Computed values

When an H atom (neighbours Ga at 1.62 Å (which has 3 O), Zn at 1.79 Å (3 O); nearest O at 2.58 and 2.61 Å) at an O vacancy with one H 2.2 Å away (charge 0; as H on metal; the missing O was bonded to 2 Ga and 1 Zn; the metals nearest to the vacant site are Ga at 1.8 Å, Ga at 2.0 Å, Zn at 2.4 Å, Ga at 3.1 Å and Ga at 3.1 Å) in amorphous GaZnO_x (Ga/Zn = 5/1) is calculated with LAK on r2SCAN geometries (remark: not checked against measurements; a learned potential made the glass; this form is never the stable one in HSE06), the A<sub>iso</sub>(¹H) is 6.9 MHz, the smallest-magnitude eigenvalue of the ¹H hyperfine matrix is 4.7 MHz, the intermediate-magnitude principal value of the ¹H hyperfine tensor is 5.6 MHz and the principal hyperfine parameter A<sub>ii</sub> of ¹H (largest in magnitude) is 10.5 MHz.